With r2SCAN+U, we obtain for hexagonal K2MnF6 (P63mc) a rms displacement at 298 K (K, c) of 0.146 Å, a rms displacement at 298 K (K, perpendicular to c) of 0.135 Å, a rms displacement at 298 K (Mn, c) of 0.112 Å, a rms displacement at 298 K (Mn, perpendicular to c) of 0.104 Å, a rms displacement at 298 K (F, c) of 0.153 Å and a rms displacement at 298 K (F, perpendicular to c) of 0.146 Å.
With r²SCAN, we obtain for monoclinic GeSiON2 (P21) a rms displacement at 298 K (O, a) of 0.074 Å, a rms displacement at 298 K (O, b) of 0.099 Å, a rms displacement at 298 K (O, c) of 0.071 Å, a rms displacement at 298 K (N, a) of 0.079 Å, a rms displacement at 298 K (N, b) of 0.060 Å and a rms displacement at 298 K (N, c) of 0.079 Å.
With r²SCAN, we obtain for monoclinic AuGeAs (C2) a rms displacement at 298 K (As, a) of 0.093 Å, a rms displacement at 298 K (As, b) of 0.073 Å and a rms displacement at 298 K (As, c) of 0.071 Å.
With r²SCAN, we obtain for orthorhombic Ga2GeO4 (Ama2) a rms displacement at 298 K (O, a) of 0.121 Å, a rms displacement at 298 K (O, b) of 0.115 Å and a rms displacement at 298 K (O, c) of 0.091 Å.
With r2SCAN+U, we obtain for LaCoIrO6 (P312) a rms displacement at 298 K (O, c) of 0.094 Å and a rms displacement at 298 K (O, perpendicular to c) of 0.087 Å.
Calculations on orthorhombic FeGeOS (Pca21) with r²SCAN yield a rms displacement at 298 K (O, a) of 0.156 Å, a rms displacement at 298 K (O, b) of 0.107 Å, a rms displacement at 298 K (O, c) of 0.107 Å, a rms displacement at 298 K (S, a) of 0.123 Å, a rms displacement at 298 K (S, b) of 0.112 Å and a rms displacement at 298 K (S, c) of 0.122 Å.
With r²SCAN, we obtain for monoclinic Ag2CdSiSe2S2 (C2) a rms displacement at 298 K (Ag, a) of 0.183 Å, a rms displacement at 298 K (Ag, b) of 0.228 Å, a rms displacement at 298 K (Ag, c) of 0.215 Å, a rms displacement at 298 K (Cd, a) of 0.161 Å, a rms displacement at 298 K (Cd, b) of 0.141 Å and a rms displacement at 298 K (Cd, c) of 0.141 Å.
With r2SCAN+U, we obtain for triclinic CoMnV4O12 (P1) a rms displacement at 298 K (Co, a) of 0.092 Å, a rms displacement at 298 K (Co, b) of 0.088 Å, a rms displacement at 298 K (Co, c) of 0.087 Å, a rms displacement at 298 K (Mn, a) of 0.097 Å, a rms displacement at 298 K (Mn, b) of 0.088 Å and a rms displacement at 298 K (Mn, c) of 0.088 Å.
With r2SCAN+U, we obtain for monoclinic YTiSi2O7 (C2) a rms displacement at 298 K (Si, a) of 0.059 Å, a rms displacement at 298 K (Si, b) of 0.064 Å, a rms displacement at 298 K (Si, c) of 0.060 Å, a rms displacement at 298 K (O, a) of 0.078 Å, a rms displacement at 298 K (O, b) of 0.083 Å and a rms displacement at 298 K (O, c) of 0.086 Å.
With r²SCAN, we obtain for BaAg2VS4 (I222) a rms displacement at 298 K (Ag, a) of 0.168 Å, a rms displacement at 298 K (Ag, b) of 0.179 Å, a rms displacement at 298 K (Ag, c) of 0.193 Å, a rms displacement at 298 K (Ba, a) of 0.136 Å, a rms displacement at 298 K (Ba, b) of 0.127 Å and a rms displacement at 298 K (Ba, c) of 0.114 Å.
Calculations on monoclinic ScTi2O5 (Cc) with r2SCAN+U yield a rms displacement at 298 K (O, a) of 0.074 Å, a rms displacement at 298 K (O, b) of 0.070 Å and a rms displacement at 298 K (O, c) of 0.078 Å.
Calculations on orthorhombic MnGaSe3 (Cmc21) with r2SCAN+rVV10 yield a rms displacement at 298 K (Mn, a) of 0.107 Å, a rms displacement at 298 K (Mn, b) of 0.112 Å, a rms displacement at 298 K (Mn, c) of 0.098 Å, a rms displacement at 298 K (Ga, a) of 0.105 Å, a rms displacement at 298 K (Ga, b) of 0.130 Å and a rms displacement at 298 K (Ga, c) of 0.098 Å.